{"compound": "NiAg2Cu4", "space_group": "I4mm", "method": "r2SCAN+rVV10", "density of states within about 0.4 eV of the Fermi energy [states/eV per atom]": 0.434}
{"compound": "monoclinic IrPtCo6Ni2", "space_group": "Pm", "method": "r2SCAN", "density of states within about 0.4 eV of the Fermi energy [states/eV per atom]": 0.951, "spin polarisation near the Fermi level [%]": -64.94, "isotropic shear modulus μ (Hill approximation) [GPa]": 109.5, "VRH-averaged elastic modulus E [GPa]": 283.5, "largest single-site spin moment (m_max) [Bohr magnetons]": 2.046, "enthalpy of mixing ΔH_mix from the R3m end members IrCo3Ni and PtCo3Ni [meV atom⁻¹]": 5.185}
{"compound": "orthorhombic HfGaAl2", "space_group": "Fmmm", "method": "LDA", "density of states within about 0.4 eV of the Fermi energy [states/eV per atom]": 0.307}
{"compound": "trigonal Si3GeSn2", "space_group": "P3m1", "system": "Sb_Sn (site 1 of 4), 1 in every 12 substituted", "method": "PBEsol", "density of states within about 0.4 eV of the Fermi energy [states/eV per atom]": 0.216}
{"compound": "monoclinic ordered Ta0.2Nb0.8N", "space_group": "Cm", "method": "r2SCAN", "remark": "doubtful: the average over energy may be far from the value at the Fermi level itself, and can even change the other way", "density of states within about 0.4 eV of the Fermi energy [states/eV per atom]": 0.110}
{"compound": "orthorhombic TiNbWRu", "space_group": "Pmmm", "system": "Ru_W[0], 32-site supercell", "method": "mBEEF", "density of states within about 0.4 eV of the Fermi energy [states/eV per atom]": 0.544}
{"compound": "orthorhombic Sc2SbBi", "space_group": "Pbcm", "system": "Ge_Bi, 1 in every 8 substituted", "method": "r2SCAN", "density of states within about 0.4 eV of the Fermi energy [states/eV per atom]": 0.203}
{"compound": "rhombohedral La2Co2Si", "space_group": "R-3m", "system": "V_La[0], 35-site supercell", "method": "LDA", "density of states within about 0.4 eV of the Fermi energy [states/eV per atom]": 1.078}
{"compound": "tetragonal YGa6", "space_group": "P4/nbm", "method": "LDA", "density of states within about 0.4 eV of the Fermi energy [states/eV per atom]": 0.206}
{"compound": "SnGe2Si2", "space_group": "Imm2", "method": "PBEsol", "density of states within about 0.4 eV of the Fermi energy [states/eV per atom]": 0.062}
{"compound": "tetragonal YScIn6", "space_group": "P4/mmm", "method": "r2SCAN", "density of states within about 0.4 eV of the Fermi energy [states/eV per atom]": 0.406}
{"compound": "hexagonal RhAl2", "space_group": "P-62m", "method": "r2SCAN+SOC", "density of states within about 0.4 eV of the Fermi energy [states/eV per atom]": 0.274}
{"compound": "orthorhombic Fe3Ir13", "space_group": "Amm2", "method": "HSE06", "density of states within about 0.4 eV of the Fermi energy [states/eV per atom]": 0.593, "spin polarisation near the Fermi level [%]": -1.25, "largest single-site spin moment (m_max) [Bohr magnetons]": 3.624}
{"compound": "ZrNbTe4", "space_group": "P-3m1", "method": "HISS", "density of states within about 0.4 eV of the Fermi energy [states/eV per atom]": 0.368}
{"compound": "tetragonal TiPdNi2Ge2", "space_group": "P4mm", "system": "Ga_Ge (next to 4 Ni, 4 Pd and 1 Ti), 1 in every 8 substituted", "method": "LDA", "density of states within about 0.4 eV of the Fermi energy [states/eV per atom]": 0.930, "total spin moment per cell [Bohr magnetons]": 0.004, "largest single-site spin moment (m_max) [Bohr magnetons]": 0.000}
{"compound": "tetragonal Sr2AuAg3Al4", "space_group": "P-4m2", "system": "V_Al[0] (site 2 of 3), 30-site supercell", "method": "PBEsol", "density of states within about 0.4 eV of the Fermi energy [states/eV per atom]": 0.504}